An O atom (neighbours Ga at 1.84 Å (which has 3 O), Zn at 1.95 Å (4 O), Zn at 2.09 Å (4 O), In at 2.56 Å (6 O); 3.19 Å from the defect) at an O vacancy (charge +1; the missing O was bonded to 1 Ga and 2 Zn; nearest metals Ga at 1.7 Å, Zn at 2.1 Å, Zn at 2.4 Å, Ga at 3.2 Å and Ga at 3.4 Å) in amorphous InGaZnO4 was studied in r2SCAN meta-GGA (remark: a learned potential made the glass; it may ionize in a larger cell; this form is never the stable one in HSE06), where its l = 0 component of the spin population in the atom's PAW augmentation sphere equals 0.006 electrons and its atomic p spin population (PAW sphere) equals 0.051 electrons. Within r2SCAN meta-GGA, an ordered alloy with As on 1 of 32 Si sites in Si (Fd-3m) (neutral Si31As cell of symmetry I-43m, in tension along [111], other stresses relaxed) (remark: run without spin, though a magnetic state lies lower at the highest stress) is found to have a strain energy at 15% tensile strain of 202.3 meV/atom, a strain energy at 17.5% tensile strain of 259.0 meV/atom, a strain energy at 18.2% tensile strain of 274.1 meV/atom, a strain energy at 18.8% tensile strain of 287.5 meV/atom, a strain energy at 19.4% tensile strain of 301.7 meV/atom and a strain energy at 20% tensile strain of 315.2 meV/atom. The reaction [I]* + HfCp(NMe2)3 → NMe2* + [I]Hf(C5H5)(NMe2)2 (HfCp(NMe2)3 = (cyclopentadienyl)tris(dimethylamido)hafnium) at a full inhibitor layer of iodoethane (bound by EtI → C2H5* + I*; 1.7 per nm²), less one molecule per cell, on a-HfO2 slab with 6.7 surface OH per nm² (1.19 nm² cell, gas at 10 Pa) was studied in transition-state theory on r2SCAN+rVV10 (remark: not checked against measurements; one patch of a glass that a learned potential made; with estimated vibrations), where its base-10 logarithm of the Arrhenius A factor for reaction from the adsorbed precursor state in s⁻¹ at 250 °C equals 11.8 and its decadic logarithm of the rate coefficient in s⁻¹ for reaction out of the adsorbed state at 250 °C equals -4.0. Within r2SCAN meta-GGA, the (S_O–Vac_O) defect complex in α-quartz SiO2 (P3_221) (net spin 1 μB at charge -1 and 0 μB at charge -2, in a metastable form at charge -1) (remark: the same atoms are lower as another defect; it has rearranged away from the named sites; this method missed its lab check) is found to have a charge-state transition level (−1/−2) referenced to the VBM of 6.11 eV and a charge-state transition level (−1/−2) under the CBM of 0.49 eV. Within ωB97M-V/C-PCM//B3LYP-D4, H3PO4-induced splitting of Si(OH)3-NHCH3 (SiCN model cluster) at its Si–N bond under aqueous conditions (3 further explicit waters, etchant at 1 mol/L, associative path) (remark: this method missed its lab check; the change with temperature is unreliable; ωB97M-V's Si-N barriers are far below those from measured etch rates) is found to have a common logarithm of the transition-state theory (TST) rate per bond per second in 1 molar etchant at 80 °C of 9.5 and a common logarithm of the transition-state theory (TST) rate per bond per second in 1 molar etchant at 160 °C of 10.3. the reaction Ru(Me-amd)2(CO)* → Ru(Me-amd)(CO)* + Me-amd* on Ru(10-15) (Me-amd: N,N'-dimethylacetamidinate) was studied in harmonic transition-state theory on RPBE//rev-vdW-DF2 (remark: the barrier may be too low, as DFT didn't follow the whole path), where its log10 of the forward rate coefficient in s⁻¹ at 200 °C equals 13.0, its log10 of the forward rate coefficient in s⁻¹ at 300 °C equals 13.1, its log10 of the forward rate coefficient in s⁻¹ at 400 °C equals 13.1 and its log10(k_rev/s⁻¹) at 300 °C, per site at unit coverages equals 2.3. NH3(ads) on clean Mo(110) (coverage 0.89 per nm², intact) was studied in r2SCAN+rVV10, where its Bader charge on the adsorbate (net, positive for electron loss) equals 0.06 e and its adsorbate-induced work function change equals -0.73 eV.